DFT results

We ran PBEsol on ScAl2N3 (Imm2) and found that its static εr is 11.
We ran PBEsol on BaSrAl4O8 (P1) and found that its static εr is 12.
We ran r2SCAN on Na7BiO6 (R3) and found that its static εr is 9.
We ran PBEsol on BaSiN2 (I-42d) and found that its static εr is 25.
We ran r²SCAN+D3(BJ)-ATM on Na2InGaSe4 (I-4) and found that its static εr is 8.
We ran PBEsol on SrCd2Br5Cl (Cm) and found that its static εr is 7.
We ran r2SCAN on ordered Mg0.25Zn0.75S0.75Se0.25 (Amm2) ((001) biaxial strain, ε = -3%) and found that its static εr is 8.
When FrKBr2 (R-3m) is calculated with r2SCAN, the static εr is 5.
We ran r2SCAN on ZrRhBi (F-43m) (-1% biaxial strain in the (001) plane) and found that its static εr is 24.
We ran PBEsol on AlIn2AuO6 (P-1) and found that its static εr is 17.
We ran PBEsol on RbK2I3 (P-3m1) and found that its static εr is 5.
We ran PBEsol on K2YBiTe4 (P2/m) and found that its static εr is 19.
We ran r2SCAN on Mg2BN2Cl (C2/c) and found that its static εr is 8.
When ordered Ca2NCl0.5I0.5 (R-3m) is calculated with PBEsol, the static εr is 14.
When Zr2N2O (I4/mmm) is calculated with r2SCAN, the static εr is 14.
When Ga7P3As4 (R3m) is calculated with PBEsol (remark: doubtful), the static εr is 14.
We ran r2SCAN on Ba3Ti2O7 (Fmm2) and found that its static εr is 36.
When ordered GaAs0.25P0.5Sb0.25 (I-4) is calculated with PBEsol (remark: doubtful), the static εr is 15.
When Cs2PdS2 (Immm) is calculated with r2SCAN, the static εr is 9.
When CdB2SiO6 (R-3) (lattice fixed to that of CdB2GeO6) is calculated with PBEsol, the static εr is 11.
When Cd2InPN4 (Pmn2_1) is calculated with r2SCAN (remark: doubtful), the static εr is 12.
We ran r2SCAN on ordered Mg0.5Zn0.5Se0.75S0.25 (C2) and found that its static εr is 8.
We ran PBEsol on RbLiTa2O6 (Pmm2) and found that its static εr is 51.
We ran PBEsol on K2CdSiTe4 (I-42m) ([110], [001] shear strain component = +3.6%) (remark: doubtful) and found that its static εr is 11.